| compound | space group | theory | formation energy from the elements [eV per atom] |
|---|---|---|---|
| BaGa2As2O7 | No. 155 | DFT-PBEsol | -1.89 |